[HSE06 hybrid DFT] β-silicon nitride, Pt_i, most favourable atomic arrangement for each defect charge (remark: not checked against measurements): hydrostatic strain-induced shift in formation energy for charge state q = 0 at ΔV/V = -1.5% = 85 meV, hydrostatic strain-induced shift in formation energy for charge state q = 0 at ΔV/V = +1.5% = -80 meV, formation enthalpy change of the defect in charge state 0 with -2% equibiaxial strain in the (001) plane = 136 meV, formation enthalpy change of the defect in charge state 0 with +2% equibiaxial strain in the (001) plane = -88 meV, formation enthalpy change of the defect in charge state 0 with uniaxial loading along [100] to -1% strain, preferred orientation = 16 meV, formation enthalpy change of the defect in charge state 0 with uniaxial loading along [100] to +1% strain, preferred orientation = -16 meV
[optB88-vdW//r²SCAN+rVV10] a-SiO2 with an OH site density of 4.1 sites/nm², reaction O-H* + HfCp2Me2 → O-Hf(C5H5)2Me* + CH4 (HfCp2Me2 = bis(cyclopentadienyl)dimethylhafnium) at a full inhibitor layer of acetic acid (bound by AcOH + OH* → C2H3O2* + H2O; 3.4 per nm²), lateral cell area: 1.45 nm² (remark: not checked against measurements; a spectator ligand has slipped on or left its metal; one patch of a glass that a learned potential made; the slab has a lower form): ΔE_r for forming the adsorbed products from the non-interacting reactants = -0.98 eV, net reaction energy with reactants and products at infinite separation = -0.78 eV
[HSE06 on r²SCAN geometries] amorphous InGaZnO4, Zn atom (neighbours O at 1.96, 1.96, 2.08 and 2.20 Å; H at 1.75 Å; nearest metal Ga at 2.84 Å; 1.75 Å from the defect) at an O vacancy holding two H (charge +1; as two H on metals; the missing O was bonded to 1 Ga and 2 Zn; nearest metals Zn at 1.7 Å, Zn at 2.6 Å, Ga at 3.5 Å, Zn at 3.5 Å and Zn at 3.5 Å) (remark: a learned potential made the glass; the isotropic part lacks core polarization; this form is never the stable one in HSE06): isotropic ⁶⁷Zn hyperfine coupling constant = 35.4 MHz, ⁶⁷Zn hyperfine coupling A_xx (smallest-magnitude principal value) = 23.9 MHz, ⁶⁷Zn HFC tensor principal value of intermediate magnitude = 31.9 MHz, largest-magnitude principal component of the zinc-67 hyperfine interaction = 50.5 MHz
[r²SCAN+rVV10] a-Al2O3 with an OH site density of 7.2 sites/nm², reaction Ru(tmm)(CO)3 → Ru(tmm)(CO)2* + CO (Ru(tmm)(CO)3 = tricarbonyl(trimethylenemethane)ruthenium) at a full inhibitor layer of aniline (bound by aniline + OH* → C6H6N* + H2O; 4.5 per nm²), lateral cell area: 1.11 nm² (remark: not checked against measurements; a surface atom is drawn up, over an unknown barrier; from a constrained structure, not a true saddle; one patch of a glass that a learned potential made; the slab has a lower form): saddle-point energy relative to the isolated reactants = 6.09 eV, energy barrier with respect to the adsorbed state = 6.57 eV, increase in TS energy caused by the inhibitor, relative to the uninhibited surface, each at its best site = 5.31 eV
[r2SCAN meta-GGA] monoclinic hafnium oxide, Cr_Hf, spin-polarized, total moment 1 μB at charge state +1 and 2 μB at charge state 0 (remark: such energies were too low in their lab check): vertical emission energy for radiative electron capture at charge state +1 = 3.06 eV
[ωB97M-V//ωB97X-D3(BJ)] the gas-phase dissociative electron attachment e⁻ + MoHF3 → MoHF2 + F⁻ (remark: not checked against measurements): 0 K thermochemical limit for the reaction = 1.84 eV
[HSE06 hybrid DFT] w-aluminum nitride, N_i, charge +2, spin 1/2, about C1 symmetry, nucleus: N with 4 Al at 1.82 to 1.91 Å, 3.64 Å from the atom with the most spin: l = 1 component of the spin population in the atom's PAW sphere = 0.019 electrons
[DFT (PBEsol)] the Σ13 (431)[-111] symmetric tilt grain boundary in CsCl-type RuAl (remark: not checked against measurements): W_sep = 3.93 J/m^2
[optB88-vdW//r²SCAN+rVV10] clean Ru(0001), reaction HfCp(NMe2)3 → C11H22HfN3* + H* (by C-H scission; HfCp(NMe2)3 = (cyclopentadienyl)tris(dimethylamido)hafnium) at a full inhibitor layer of thiophene (bound by thiophene → C4H4S*; 2.5 per nm²), lateral cell area: 1.57 nm² (remark: not checked against measurements): saddle-point energy relative to the isolated reactants = -0.22 eV, energy barrier with respect to the adsorbed state = 0.89 eV, increase in TS energy caused by the inhibitor, relative to the uninhibited surface, each at its best site = 1.95 eV, ΔE_r for forming the adsorbed products from the non-interacting reactants = -0.28 eV
[optB88-vdW//rev-vdW-DF2] CH3CH2C(O)CHCHCCHCH adsorbate on Mo(110) (remark: the same calculation in rev-vdW-DF2 missed its lab check): ΔE_form with CH4, H2O and H2 gases as the energy reference = 4.65 eV
[HSE06 hybrid DFT] B1 magnesium oxide, S_O, spin-polarized, total moment 0 μB at charge state +2 and 1 μB at charge state +1: mass-weighted lattice relaxation ΔQ between the +2 and +1 charge states = 4.58 amu^½ Å, ΔR_max between charge states +2 and +1 = 0.79 angstrom
[r²SCAN+rVV10] otherwise passivated Si(001)-(2×1):Cl surface, reaction SiH3CH3(g) → SiH3* + CH3* (dissociative adsorption) at the two atoms of one dimer (bare Si and bare Si), periodic cell with a 2.36 nm² cross section: Si-Si distance at the transition state (a bond that the reaction forms) = 2.81 Å, saddle-point distance R(C···Si) of the bond formed in the reaction = 2.09 angstrom, saddle-point distance R(Si···C) of the bond broken in the reaction = 2.08 angstrom, lower limit of the transition-state imaginary vibrational frequency = 265 cm⁻¹